Computed values

| crystal | space group | system | method | remark | result | expt. |
|---|---|---|---|---|---|---|
| Ni2Ga2Se5 | P-3m1, trigonal | - | PBEsol+DMFT | - | largest lasting moment of a d shell in the paramagnet 0.354 μB; largest instantaneous moment of a d shell 1.100 μB; mass enhancement of the quasiparticles 1.701 | - |
| Re5Ga | Cmmm | - | SevenNet-l3i5 (machine-learned potential) | - | volume 15.1 Å³/atom | - |
| CsGeSbBr6 | P312, trigonal | - | TASK | - | mean electron mass 1.14 m_e | - |
| C5H8Se3 | C2/c, monoclinic | - | r2SCAN+D3(BJ) | - | energy of formation -0.01 eV/atom | - |
| orthorhombic MgSiN2 | Pna21 | at 6 GPa | LAK | - | volume 10.3 Å³/atom | - |
| PdPtSi | P4/nmm, tetragonal | - | LDA | doubtful: it includes the strain energy of another functional's geometry | energy of formation -0.71 eV/atom | - |
| CoNi | Pnma, orthorhombic | - | r2SCAN | - | density of states within about 0.2 eV of the Fermi level 0.672 states/eV per atom; spin polarisation near the Fermi level -61.13 %; largest spin moment on one atom 1.990 μB | CoNi (Fm-3m): ordered moment = 1.8 μB (for Co, neutron diffraction) |
| ordered Sn2Ge2H3Cl5 | P-1, triclinic | - | MS0 | doubtful: it includes the strain energy of another functional's geometry | energy of formation -0.43 eV/atom | - |